Calculated properties

Ho$_2$PbC (P6$_3$/mmc) by r²SCAN -> density 10.18 g/cm³, energy above competing phases -21 meV/atom, states at Fermi level 0.42 per eV per atom
Sr(OH)I (Pnma) by r²SCAN -> density 4.30 g/cm³, energy above competing phases -73 meV/atom, cohesive energy 4.10 eV/atom
TiV$_2$O$_4$ (Fd$\bar{3}$m) by r²SCAN -> density 4.67 g/cm³, energy above competing phases 10 meV/atom, cohesive energy 6.40 eV/atom
tetradymite-type Bi$_2$TeSe$_2$ by r2SCAN+rVV10 -> density 7.53 g/cm³, energy above competing phases 40 meV/atom, cohesive energy 2.93 eV/atom [lab value: density 7.94 g/cm³ (tetradymite structure, from X-ray cell)]
Sc2V3O8 (C2/m) by r²SCAN -> density 4.37 g/cm³, energy above competing phases 7 meV/atom, cohesive energy 6.57 eV/atom
V$_5$Ge (P4$_2$/mmc) by r²SCAN -> density 6.81 g/cm³, energy above competing phases -10 meV/atom, cohesive energy 4.81 eV/atom, states at Fermi level 1.10 per eV per atom
Ag$_2$HgGeTe$_2$Se$_2$ (C2) by r2SCAN+rVV10 -> density 6.50 g/cm³, energy above competing phases 36 meV/atom, cohesive energy 2.84 eV/atom
La(CN$_2$)F (Cmcm) by r²SCAN -> density 4.95 g/cm³, energy above competing phases -18 meV/atom, cohesive energy 6.30 eV/atom
Ga$_4$Se$_3$S$_2$ (C2/m) by r2SCAN+rVV10 -> density 5.36 g/cm³, energy above competing phases 196 meV/atom, cohesive energy 3.47 eV/atom, states at Fermi level 0.18 per eV per atom
chalcopyrite BeSnAs2 (I-42d) by r2SCAN+rVV10 -> density 5.24 g/cm³, energy above competing phases -77 meV/atom, cohesive energy 3.62 eV/atom
Li$_2$Cd$_2$O$_3$ (R$\bar{3}$m) by r²SCAN -> density 6.21 g/cm³, energy above competing phases 0 meV/atom, cohesive energy 3.54 eV/atom
Sc$_2$(SO$_4$)$_3$ (R$\bar{3}$c) by r²SCAN -> density 2.49 g/cm³, energy above competing phases -324 meV/atom, cohesive energy 5.25 eV/atom [lab value: Sc2(SO4)3 (R-3): density 2.579 g/cm³]